Calculated properties

* Ag2TcFCl5 in I4mm, on the lattice of K2TcFCl5: WC DOS near EF (about ±0.2 eV) 1.065 states/eV per atom
* Ta6GaAl in P-6m2, #187, keeping the Zr6GaAl lattice: DFT (r2SCAN) DOS near EF (about ±0.2 eV) 1.350 states/eV per atom
* Pu2Rh2In in P4/mbm, #127, +0.8% uniaxial strain parallel to [100]: DFT (r2SCAN) DOS near EF (about ±0.2 eV) 1.335 states/eV per atom, spin polarization P close to the Fermi level 69.39 %, largest atomic spin magnetic moment 4.947 μ_B
* HfZrN2 in P-6m2, #187, P3m1 symmetry prior to optimization: DFT (r2SCAN) DOS near EF (about ±0.2 eV) 0.257 states/eV per atom, energy difference ΔE with respect to the P-6m2 phase 0.00 meV atom⁻¹
* VWCN in P3m1: DFT (LDA) DOS near EF (about ±0.2 eV) 0.558 states/eV per atom
* NbRuIrCu in Pmmm, #47, under biaxial strain of +2.4% in the (001) plane: DFT (PBEsol) DOS near EF (about ±0.2 eV) 0.899 states/eV per atom, ⟨vF⟩ 3.007 10⁵ m/s, energy difference ΔE with respect to the unstrained lattice 16.74 meV atom⁻¹, average in-plane stress (σxx + σyy)/2 (tensile > 0) 8.142 GPa
* vanadium monocarbide (VC) in P-6m2, #187: OFR2 DOS near EF (about ±0.2 eV) 0.483 states/eV per atom, ⟨vF⟩ 3.216 10⁵ m/s, spin polarization P close to the Fermi level -4.81 %, largest atomic spin magnetic moment 0.681 μ_B
* SrMn2Te3 in P-3m1, #164: DFT (LDA) (remark: not the ground state) DOS near EF (about ±0.2 eV) 0.320 states/eV per atom, spin polarization P close to the Fermi level 19.36 %, largest atomic spin magnetic moment 4.154 μ_B
* W8Co in I4/mmm: DFT (PBEsol) (remark: doubtful: two programs disagree under PBEsol) DOS near EF (about ±0.2 eV) 0.852 states/eV per atom, largest atomic spin magnetic moment 1.363 μ_B
* BaRuO3 in P63mc: DFT (PBEsol) DOS near EF (about ±0.2 eV) 0.675 states/eV per atom
* Nb4Cu3Rh in Pmmm, #47, keeping the Nb4Ir3Rh lattice: DFT (PBEsol) DOS near EF (about ±0.2 eV) 0.860 states/eV per atom
* Nb3Au in P4/nmm, #129, keeping the Nb3Cu lattice: HSE12 DOS near EF (about ±0.2 eV) 0.600 states/eV per atom
* La2AsBi in P4/mmm, #123, keeping the Y2AsBi lattice: MS2 DOS near EF (about ±0.2 eV) 0.125 states/eV per atom
* BaAgZn6 in P4/mmm, #123: SOGGA DOS near EF (about ±0.2 eV) 0.501 states/eV per atom
* Mn6CN2 in P-31m: DFT (r2SCAN) DOS near EF (about ±0.2 eV) 0.528 states/eV per atom, spin polarization P close to the Fermi level -17.97 %, largest atomic spin magnetic moment 2.539 μ_B
* 1T-niobium diselenide: rVV10 DOS near EF (about ±0.2 eV) 0.644 states/eV per atom, ⟨vF⟩ 4.304 10⁵ m/s, G_Hill 26.86 GPa, Young's modulus (Voigt–Reuss–Hill average) 66.86 GPa, single-crystal elastic constant C11 121.8 GPa, single-crystal elastic constant C12 26.46 GPa